First-principles data

HoHSe [P-6m2, No. 187] | r2SCAN | density ρ 8.32 g/cm3 | energy relative to competing phases -120 meV per atom